First-principles data

| formula | case | theory | remark | energy of the transition state less that on the clean surface, both relative to the gas [eV] |
|---|---|---|---|---|
| reaction Ir(MeCp)(cod)* → Ir(cyclo[CCH2CH2CHCHCH2CH2CH])(MeCp)* + H* on Ir(111) precovered with 0.6 (MeCp) per nm² | 1.61 nm² cell, cod: 1,5-cyclooctadiene | optB88-vdW//rev-vdW-DF2 | the same calculation in rev-vdW-DF2 missed its lab check on clean surfaces' barriers; it binds differently on the clean surface; the clean surface's value is doubtful | 0.33 |
| HCO* decomposition to CH* + O* over Co/Si-terminated CoSi(100) with 13.7 atoms/nm² of predeposited silicon | 1.17 nm² surface supercell | optB88-vdW//rev-vdW-DF2 | the same calculation in rev-vdW-DF2 missed its lab check on clean surfaces' barriers; the barrier may be far too high, as the path may not begin at the reactant's lowest pose; the clean surface's value is doubtful | -0.14 |
| reaction Rh(acac)(CO)2* → Rh(CO)2* + acac* on Rh(111) precovered with 10.2 Si per nm² | 1.57 nm² cell, acac: acetylacetonate | r2SCAN+rVV10//rev-vdW-DF2 | the same calculation in rev-vdW-DF2 missed its lab check on clean surfaces' barriers; the slab's lower magnetic state isn't used; it binds differently on the clean surface | -0.32 |
| reaction Al(CH3)2Cl* → Al(CH3)2* + Cl* on Al-terminated θ-CuAl2(001) precovered with 6.8 CH3 per nm² | 1.46 nm² surface supercell | RPBE//rev-vdW-DF2 | the surface itself rearranges; the layer rearranges into a higher form than its reference, and a lower one may exist; the saddle is mainly another motion than the bond's breaking; it binds differently on the clean surface | 2.45 |
| reaction SiCl2SiCl3* → SiCl3* + SiCl2* on Si-terminated tetragonal MoSi2(112) precovered with 7.3 N per nm² | 1.24 nm² surface supercell | optB88-vdW//rev-vdW-DF2 | the same calculation in rev-vdW-DF2 missed its lab check on clean surfaces' barriers; the layer has a lower arrangement that the search missed; the surface itself rearranges; may include a further rebuilding of the surface; a lower path, on which other bonds change too, may exist; the clean surface's value is doubtful | 0.98 |
| reaction MoH2Cp2* + H* → MoHCp2* + H2* on Mo(110) precovered with 11.4 H per nm² | 1.75 nm² surface supercell | rev-vdW-DF2 | this method missed its lab check on clean surfaces' barriers; the barrier may be far too high, as the path may not begin at the reactant's lowest pose; the clean surface's value is doubtful; the clean surface's cell may differ in width | 0.99 |
| the reaction Ru(chd)(CO)3* → Ru(cyclo[CH2CHCHCHCHCH])(CO)3* + H* on Ru(0001) precovered with 7.5 CO per nm² | 1.59 nm² cell, chd: 1,3-cyclohexadiene | rev-vdW-DF2 | this method missed its lab check on clean surfaces' barriers; the barrier may be too high, as the path starts above the reactants' lowest state; it binds differently on the clean surface; the clean surface's cell may differ in width | 1.32 |
| reaction Ni(iPr-amd)2* → Ni(CH3CH(CH2)NC(CH3)NCH(CH3)CH3)(iPr-amd)* + H* on Al/Ni-terminated NiAl(110) precovered with 7.3 CH3 per nm² | 1.64 nm² cell, iPr-amd: N,N'-diisopropylacetamidinate | r2SCAN+rVV10//rev-vdW-DF2 | the same calculation in rev-vdW-DF2 missed its lab check on clean surfaces' barriers; the clean surface was searched harder than the layer; it binds differently on the clean surface | 2.04 |
| reaction SiH4* → SiH3* + H* on Ni/Si-terminated NiSi(111) precovered with 1.9 acac per nm² | 1.54 nm² cell, acac: acetylacetonate | RPBE//rev-vdW-DF2 | the clean surface's cell may differ in width; the clean surface's value is doubtful | 0.19 |
| reaction CO* → C* + O* on Si-terminated C54-TiSi2(111) precovered with 13.2 Si per nm² | 1.36 nm² surface supercell | optB88-vdW//rev-vdW-DF2 | the same calculation in rev-vdW-DF2 missed its lab check on clean surfaces' barriers; the surface itself rearranges; the search may have missed a lower arrangement of the layer; the clean surface's value is doubtful | -0.21 |